- Si$_{27}$C$_{18}$O$_{45}$H$_{54}$ model of organosilicate glass (SiCOH) with a methyl-to-silicon ratio of 2:3, reaction Si-O + H2S → Si-SH + H-O of one molecule with one Si-O bond, at one 1.63 Å bond picked for a low transition state, with the attacked Si bonded to 4 O, and the leaving O to 2 Si at an angle of 126° to the bond: r2SCAN on r2SCAN+rVV10 geometries (remark: the same calculation in r2SCAN+rVV10 missed its lab check on reaction energies; the glass is a bond-switching model) reaction energy (from the free gas and the empty glass, negative if favourable) 0.44 eV
- V_O defect in the interface region of a-SiO$_2$ on a-InGaZnO$_4$, interface model 2, 5.4 Å into the amorphous SiO2 from interface 1, total charge 0, reaction: Si-Si + a free H atom → Si• + H-Si, or a bridge of H: RPBE (remark: one path at one site in one model; a doubtful saddle; no saddle lies above both ends; not checked against measurements) reverse barrier 1.19 eV
- sinoite (Si$_2$N$_2$O), B$_\text{Si}$ center, charge 0, spin 1/2, about C1 symmetry, nucleus: B with 1 O at 1.45 Å and 3 N at 1.56 to 1.70 Å, part of the defect, 1.7 Å from the atom with the most spin: r2SCAN on HSE06 geometries (remark: in a test radical the isotropic part was over 25% off the all-electron value) isotropic ¹¹B hyperfine coupling a -13.1 MHz, axial ¹¹B hyperfine coupling b (A∥ = a + 2b) 1.27 MHz
- bare Ru(0001), surface Ru atom (bonded to 9 Ru, and to C of the adsorbate; level with the adsorbate-free surface's top heavy atom; one of 3 alike) beside the adsorbed product of the step NMe2* → NMe* + CH3* (earlier: NMe2 is adsorbed alone), coverage 0.99 per nm²: RPBE ΔSCF on r2SCAN+rVV10 geometries (remark: its lab check passed, but had no case like this; the product may have lower forms) core-level Ru 3d5/2 binding energy (from the Fermi level, calibrated to one measured line) 279.81 eV, core-level Ru 3d5/2 binding-energy shift (relative to the substrate's own line) -0.19 eV
- amorphous phase of InGaZnO$_4$ (270 K/ps quench), H atom (neighbours Zn at 1.66 Å (which has 3 O), Zn at 1.76 Å (3 O); nearest O at 2.79 and 2.80 Å) at an O vacancy holding one H (charge +1; as H on metal; the missing O was bonded to 1 In and 3 Zn; nearest metals Zn at 1.9 Å, Zn at 1.9 Å, Zn at 2.3 Å, In at 2.4 Å and Ga at 3.6 Å): HSE06 on r2SCAN geometries (remark: such values missed their lab check, which had only other elements; a learned potential made the glass) quadrupole coupling C_Q of ²H 0.055 MHz, field-gradient asymmetry η 0.61
- gaseous SeMe(NHMe), name: methyl(methylamido)selenium: binary-encounter-Bethe (BEB) theory on Hartree-Fock orbitals with an ωB97M-V threshold (remark: not checked against measurements) total electron-impact ionization cross section at 70 eV 12.3 Å², total electron-impact ionization cross section at 100 eV 11.8 Å², total electron-impact ionization cross section at 200 eV 9.12 Å², total electron-impact ionization cross section at 500 eV 5.26 Å², total electron-impact ionization cross section at 1000 eV 3.16 Å²
- bilayer H-MoTe$_2$ with 3R-type AbA BcB stacking, at +2% biaxial strain, sites lettered from the bottom, anions in capitals: rev-vdW-DF2 (remark: not checked against measurements) valence band maximum relative to the vacuum above -4.947 eV, conduction band minimum relative to the vacuum above -4.260 eV
- clean Rh(111) surface, O atom (bonded to O, and to Rh of the surface; one of 2 alike) of intact adsorbed O3, coverage 1.01 per nm²: PBEsol ΔSCF on r2SCAN+rVV10 geometries (remark: not checked against measurements; at best metastable, as a reacted form is lower) core-level O 1s binding-energy shift (relative to O bonded to O in gaseous O3, after adding the adsorbate-free surface's work function) -5.85 eV
- diamond cubic Si (Fd-3m), Mg migration by the interstitial mechanism, path: the lowest for long-range travel, charge +2: PBEsol (remark: the same calculation in r2SCAN missed its lab check) lowest principal value of the saddle's elastic dipole less the ground state's orientation average (positive if it expands the crystal) -2.1 eV, middle principal value of the saddle's elastic dipole less the ground state's orientation average (positive if it expands the crystal) 4.8 eV, highest principal value of the saddle's elastic dipole less the ground state's orientation average (positive if it expands the crystal) 4.8 eV
- antipolar orthorhombic (Pbca) Hf$_{0.5}$Zr$_{0.5}$O$_2$ doped with 6.25 cat.% Gd, charge-compensated by oxygen vacancies on 1.56% of the O sites, clamped to the polar phase's (001) plane at -3% biaxial strain, in its own lowest orientation, one quasi-random Hf15Zr15Gd2O63 cell: r2SCAN+rVV10 effective coordination number of Gd 6.4, mean bond length of Gd 2.284 Å, effective coordination number of Hf 6.8, mean bond length of Hf 2.126 Å, effective coordination number of Zr 6.7, mean bond length of Zr 2.139 Å
- CaAg (Cmcm), r2SCAN structure, axes a < c < b: r2SCAN + Boltzmann transport with a constant relaxation time (remark: this method missed its lab check on Hall coefficients for a constant mean free path; a component's sign depends on the scattering that is assumed) ordinary weak-field Hall coefficient at 295 K (negative if electron-like) (field along a) -0.741 ×10⁻¹⁰ m³/C, ordinary weak-field Hall coefficient at 295 K (negative if electron-like) (field along b) -0.629 ×10⁻¹⁰ m³/C, ordinary weak-field Hall coefficient at 295 K (negative if electron-like) (field along c) -0.861 ×10⁻¹⁰ m³/C, ordinary weak-field Hall coefficient at 295 K (negative if electron-like) (averaged over directions) -0.744 ×10⁻¹⁰ m³/C
- a (111) superlattice of perovskite SrTiO3 and SrZrO3, 2 and 2 cation planes in turn, stress-free, space group Pc: r2SCAN+rVV10 (remark: not checked against measurements) effective coordination number of Ti 6, largest displacement of Ti from its ideal site 0.03 Å, mean bond length of Zr 2.076 Å, shortest bond of Zr 2.058 Å, effective coordination number of Zr 6, largest displacement of Zr from its ideal site 0.04 Å
- (11$\bar{2}$0) surface of α-AlF$_3$, reaction Al* + 3 F* + 3 H2(g) → Al vacancy + AlH3(g) + 3 HF(g) at a top Al atom (originally bonded to 5 F), 1.39 nm² cell: rev-vdW-DF2//r2SCAN+rVV10 (remark: r2SCAN+rVV10 missed its lab check on which materials etch) overall reaction energy per atom removed 8.63 eV
- gas-phase reaction Ru(EtCp)Et(CO)2 + SiH4 → Ru(EtCp)H(CO)2 + SiH3Et: ωB97M(2)//PBE0-D3(BJ) (remark: not checked against measurements; oxidative addition wasn't searched) activation enthalpy at 298 K (one step, from separated reactants) 310.3 kJ/mol
- vacancy-compensated La-doped ZrO$_2$ (monoclinic, P21/c) with 12.5% La on cation sites and 3.12% vacancies on O sites, clamped to the polar phase's (001) plane at -2% biaxial strain, in its own lowest orientation, one quasi-random Zr28La4O62 cell: r2SCAN (remark: not checked against measurements) mean static permittivity (at fixed strain) 22.5, static permittivity normal to the film (at fixed strain, with its long axis along the film's normal and its twofold axis in the film's plane) 19.1, mean optical permittivity 4.77, lowest principal static permittivity (at fixed strain) 19.0, middle principal static permittivity (at fixed strain) 21.6, highest principal static permittivity (at fixed strain) 26.9
- (111) intrinsic stacking fault in a random fcc Ag$_{0.917}$Zn$_{0.083}$ alloy, without segregation: RPBE on r2SCAN geometries (remark: the same calculation in r2SCAN missed its lab check) fault energy 8.1 mJ/m²
- gaseous Fe(CO)4(CNMe), name: tetracarbonyl(methyl isocyanide)iron: ωB97M-V without VV10//ωB97X-D3(BJ) (remark: not checked against measurements) mean static electronic polarizability 18.5 Å³
- gas-phase dissociation Fe(CO)3(SMe2) → Fe(CO)3 + Me2S: r2SCAN-D4//ωB97X-D3(BJ) (remark: not checked against measurements; a ground state's spin is unsure) bond dissociation energy at 0 K 1.41 eV
- ZrO$_2$ (polar orthorhombic, Pca2_1) co-doped with Al on 6.25% and Ga on 6.25% of cation sites, with charge-compensating vacancies on 3.12% of the O sublattice, stress-free, one quasi-random Zr28Al2Ga2O62 cell: LDA (remark: not checked against measurements; the polar phase is strongly distorted) Hill bulk modulus 196 GPa, Hill shear modulus 70 GPa
- Ni2Al3 (P-3m1), randomly placed Al vacancies, 6.0 per 100 lattice sites, or 10% of the Al sites, atoms at rest, averaged over directions: r2SCAN + Kubo-Greenwood on PBEsol geometries (remark: not checked against measurements) residual resistivity 56.4 μΩ cm, residual resistivity per defect concentration 9.4 μΩ cm per % of sites
- 1L MoS$_2$, adsorbed hydrogen at an areal density of 1.4 atoms/nm², 1.40 nm² cell: r2SCAN+rVV10 mean Bader charge (added H bonded to 1 S) 0.02 e, mean H-S bond length (added H bonded to 1 S) 1.399 Å
- amorphous HfO2 with 6.7 OH per nm², reaction O-H* + Hf(NMe2)4 → O-Hf(NMe2)3* + HNMe2 (Hf(NMe2)4 = tetrakis(dimethylamido)hafnium) at a full inhibitor layer of (dimethylamino)trimethylsilane (bound by SiMe3(NMe2) + H* → SiC3H9* + C2H7N; 2.5 per nm²), less one molecule per cell,, 1.19 nm² cell: r2SCAN+rVV10 (remark: not checked against measurements; one patch of a glass that a learned potential made) reaction energy (from the separated reactants to the adsorbed products) -1.57 eV, reaction energy (from the separated reactants to the separated products) -1.46 eV
- surface reaction NH$_3$(ads) + F(ads) → NH$_2$(ads) + HF(ads) on Mo/N-terminated β-Mo$_2$N(001): harmonic transition-state theory on RPBE//rev-vdW-DF2 log10 of the backward rate constant in s⁻¹ (300 °C, per site at unit coverages) 11.3
- Au single atom on suspended monolayer h-BN with a single V_B defect, where it lands: r2SCAN+rVV10 Bader charge of Au 0.75 e, Hirshfeld moment of Au 0.79 μB, net spin moment 2 μB, shortest Au-N distance 2.03 Å